According to DFT (r2SCAN), FeCo3Ni4B4 [Amm2] has a volume of 9 Å^3/atom. According to DFT (PBEsol), the N_C defect (site 4 of 4) in C4MoSi3 [No. 156] (substituted fraction x = 1/16) has a substitutional energy of -1.5 eV. At the DFT (r2SCAN) level, a (101)-cut slab of Hf2Si (≈10 Å thick, Si → Ge substitution at the outermost Si sites) shows a work function Φ of 3.5 eV. According to WC, a (001)-oriented surface of Au2Ti [No. 139] (film thickness 4.2 Å) (remark: doubtful: it includes the strain energy of another functional's geometry) has a surface energy γ of 1.7 J m⁻². At the DFT (r2SCAN) level, HfRhGe [P-62m] shows a D(E) averaged from about 0.4 eV below to about 0.4 eV above E_F of 0.531 states/eV per atom. According to DFT (r2SCAN), CGe3Si3Sn [No. 8] has a m_e* of 0.25 m_0. According to rSCAN, tetragonal Si2W [No. 139] has a D(E) averaged from about 0.4 eV below to about 0.4 eV above E_F of 0.106 states/eV per atom. According to DFT (PBE), the (100) surface of Si3CGe2 [Imm2] (7.2 Å film) (remark: doubtful: it includes the strain energy of another functional's geometry) has a surface energy γ of 1.1 J m⁻². According to DFT (LDA), a (11-20)-oriented surface of ordered Sn0.25Si0.75 [No. 156] (6.0 Å layer with hydrogen surface passivation) has a theoretical minimum direct band gap of 2.349 eV. According to DFT (PBE), the neutral v_Nb defect in HfN3NbZr [No. 44] (pure-element reservoirs, 30-atom supercell) has a defect formation enthalpy ΔH_f of 0.7 eV. At the DFT (PBE) level, ordered Al0.25In0.75P [No. 215] shows a polycrystalline transverse sound velocity of 2.899 km s⁻¹ and a Debye temperature from elastic wave velocities of 329.7 K. At the DFT (r2SCAN) level, a (110)-oriented surface of Al2GaP4Sc [No. 123] (film thickness 5.2 Å) shows a D(E) averaged from about 0.2 eV below to about 0.2 eV above E_F of 0.200 states/eV per atom. At the PBE+D3(BJ) level, the Si_Ge defect (site 3 of 3) in GeP [No. 12] (substituted fraction x = 1/18) shows a unit-cell parameter a of 14.47 Å, a unit cell dimension b of 3.671 Å, a cell length c of 8.976 Å, an average distance from the impurity site to the 4 nearest atoms of 2.337 Å and a volume change per atom of -0.369 %. At the MACE-MPA-0 (machine-learned potential) level, Ag2Y3 [No. 127] (remark: without LO-TO splitting) shows a maximum zone-center phonon frequency (no LO-TO splitting) of 125 cm^-1. At the SevenNet-l3i5 (machine-learned potential) level, the Ni_Ag defect in AgAuSb [No. 129] (substituted fraction x = 1/8) shows a substitutional energy of -0.1 eV. According to HSEsol, CaCdSn2O6 [R3] (remark: doubtful: it includes the strain energy of another functional's geometry) has a ΔH_mix relative to CaSnO3 (R-3) and CdSnO3 (R-3) of -5.546 meV/atom. According to DFT (LDA), the neutral v_C defect in CHf4N2 [No. 139] (pure-element reservoirs, 35-atom supercell) has a defect formation enthalpy ΔH_f of 2.4 eV. According to DFT (PBE), a (110)-oriented surface of zircon-type HfO4Si (film thickness 4.7 Å) has an ionization energy of 7.8 eV. According to DFT (PBEsol), Bi2La [No. 64] has a unit-cell parameter a of 6.554 Å, a unit cell dimension b of 6.454 Å, a cell length c of 18.05 Å, a theoretical density of 9.690 g/cm³, a ⟨d_NN⟩ of 3.194 Å and a closest atom–atom distance of 3.086 Å. At the PW91 level, a (11-20)-oriented surface of PbSSnTe [No. 160] (film thickness 4.4 Å) shows an ionization energy of 4.8 eV. At the DFT (PBE) level, a (10-10)-oriented surface of MoRe [No. 166] (film thickness 6.4 Å) shows a ⟨d_NN⟩ of 2.607 Å, a film thickness (nucleus to nucleus) of 5.327 Å and a closest atom–atom distance of 2.571 Å. According to rigid-ion Morse (force field), Ti2GeO6 [C2] has a Hill-averaged shear modulus G_H of 18.74 GPa, a Young's modulus (Voigt–Reuss–Hill average) of 50.45 GPa, a maximum zone-centre phonon frequency ω_max of the modelled cell of 1006 cm^-1, a ΔH_mix relative to GeO2 (P3221) and TiO2 (P3221) of 1.013 meV/atom, a polycrystalline Poisson's ratio ν (Hill average) of 0.346 and a polycrystalline longitudinal sound velocity of 5.492 km s⁻¹. According to DFT (LDA), a (10-10)-oriented surface of WZ AsGa (film thickness 13.7 Å) has an EA of 4.2 eV. Experimentally, AsGa (F-43m) has an electron affinity of 4.06 eV (single crystal, n-type, net donors 1e16 cm-3). At the DFT (LDA) level, a (11-20)-cut slab of Bi (≈12 Å thick, Bi → Sn substitution at the outermost Bi sites) shows a D(E) averaged from about 0.2 eV below to about 0.2 eV above E_F of 0.593 states/eV per atom.